First-principles data

Compound  Symmetry  Case  Functional  Remark  Ionization potential [eV]
rock-salt magnesium selenide  Fm$\bar{3}$m, cubic  (001) facet, 5.4 Å slab  DFT-PBE  -  5.7
CdZnSe$_2$  R3m, rhombohedral  (11$\bar{2}$0) facet, 6.3 Å slab  revPBE+D3(BJ)  -  5.6
pyrite-type PtSb2  Pa-3  (001) surface, 6.5 Å film  DFT-PBE  -  4.6
arsenopyrite (iron sulfarsenide)  -  (010) facet, 11.2 Å slab  DFT-PBEsol  doubtful  4.8